[rev-vdW-DF2//r2SCAN+rVV10] BuNH2 adsorbed on amorphous SiO2 with 4.1 F per nm², not dissociated, surface concentration 0.69E14 cm-2 (remark: not checked against measurements; distant slab atoms move, so it may depend on the cell's size; one small patch, and a learned potential made the glass; the surface is metastable, as it has a lower form): energy of adsorption, negative when adsorption is favorable = -0.83 eV
[r2SCAN+rVV10] GaCl3 adsorbate on a hydroxylated α-Al2O3(0001) surface with a bridging OH coverage of 15.3 per nm², not dissociated, surface concentration 0.73E14 cm-2 (remark: not checked against measurements; counts from the monomer, though the vapour can be largely dimers): energy of adsorption, negative when adsorption is favorable = -2.14 eV
[ωB97M-V//r2SCAN+rVV10] MoCl5 adsorbed on hydroxylated anatase TiO2(001), with 4.7 terminal OH per nm², coverage 0.78 per nm², intact (remark: not checked against measurements; the real surface's reconstruction is left out): energy of adsorption, negative when adsorption is favorable = -1.38 eV
[RPBE//rev-vdW-DF2] CH3CH2I adsorbed on Mo(110) (remark: the same calculation in rev-vdW-DF2 missed its lab check): Ead (negative = bound) = -0.56 eV, formation energy w.r.t. CH4(g) + HI(g) + H2(g) = 0.91 eV